First-principles data

r²SCAN gives Ti5PtO12 [P21212, no. 18] a magnetization M of 0.0 μB per atom.
HSE gives RbKTiO4 [Cc, no. 9] a magnetization M of 0.0 μB per atom.
r2SCAN+rVV10 predicts that GaCuK2As2 [Ibam, no. 72] has a magnetization M of 0.0 μB per atom.
r²SCAN predicts that AcFe2Al9 [P6/mmm] has a magnetization M of 0.0 μB per atom.
r2SCAN+rVV10 predicts that AlZnLa3SeS6 [P63, no. 173] has a magnetization M of 0.0 μB per atom.
r²SCAN predicts that Mg2P7Br [P-31m, no. 162] has a magnetization M of 0.0 μB per atom.
r2SCAN+D4 predicts that Sc2ZrC2Bi2 [R3m, no. 160] has a magnetization M of 0.0 μB per atom.
r²SCAN predicts that TiWO5 [C2/m] has a magnetization M of 0.0 μB per atom.
r²SCAN predicts that Ga2Co3Mn3 [Pmmm, no. 47] (remark: the magnetic order is undecided) has a magnetization M of 1.9 μB per atom.
r²SCAN predicts that Ir7Ta [P4/mmm, no. 123] has a magnetization M of 0.0 μB per atom.
r²SCAN gives Sn11RhGe3SbO32 [Fmm2, no. 42] a magnetization M of 0.0 μB per atom.
GGA-PBEsol predicts that Hf15Y12N28 [R-3m, no. 166] has a magnetization M of 0.0 μB per atom.
r2SCAN+rVV10 gives PbRb2Se3 [C2/m, no. 12] a magnetization M of 0.0 μB per atom.
HSE06+D3 gives Cu2Al2TeSe3 [Fmm2] a magnetization M of 0.0 μB per atom.
r²SCAN predicts that Mo2VS4 [C2/m, no. 12] has a magnetization M of 0.0 μB per atom.
r²SCAN predicts that AlBiO3 [I4/m, no. 87] has a magnetization M of 0.0 μB per atom.
r²SCAN gives Au5K [P6/mmm, no. 191] a magnetization M of 0.0 μB per atom.
r²SCAN gives MnYGe [P4/nmm, no. 129] a magnetization M of 0.0 μB per atom.
r2SCAN+U predicts that Ba3Fe2Ta6O21 [C2/c] has a magnetization M of 0.0 μB per atom.
r²SCAN gives LiNi7Mo8O32 [Pm] a magnetization M of 0.0 μB per atom.
r²SCAN predicts that InTaOs2 [Fm-3m, no. 225] has a magnetization M of 0.0 μB per atom.
r2SCAN+U+rVV10 gives Mn3O8Te2 [C2/c, no. 15] (remark: the magnetic order is undecided) a magnetization M of 0.2 μB per atom.
r²SCAN predicts that Sc2MgO4 [Fd-3m, no. 227] has a magnetization M of 0.0 μB per atom.
r2SCAN+rVV10 predicts that Sc3RhS6 [R3] has a magnetization M of 0.0 μB per atom.